Simulation summary

## h-BN (P63/mmc), N on B's site next to O on N's site, at the measured lattice, charge -1, Cs symmetry
r2SCAN results
mean distance from O to 2 B neighbours (for the defect's O): 1.377 Å
mean distance from N to 2 N neighbours (for the defect's N): 1.468 Å
net spin moment: 0 μB